Computed values

* bare TiN(100), reaction C2H5S* + H2 → C2H6S + H* at a full inhibitor layer of diethyl sulfide (bound by Et2S → C2H5S* + C2H5*; 2.2 per nm²), 1.78 nm² cell, gas at 10 Pa: transition-state theory on rev-vdW-DF2//r²SCAN+rVV10 (remark: r2SCAN+rVV10 missed its lab check on layers' densities and losses) Arrhenius activation energy of the reaction from the adsorbed state at 250 °C 0.50 eV, decadic logarithm of the rate coefficient in s⁻¹ for reaction out of the adsorbed state at 250 °C 7.2, log10 of the reverse rate constant in s⁻¹ at 250 °C 12.7, Arrhenius activation energy for product desorption into the gas phase at 250 °C 1.01 eV, log10 of the first-order rate constant for desorption of the gaseous product in s⁻¹ at 250 °C 7.5, log10 of the reactive uptake coefficient at 250 °C -13.1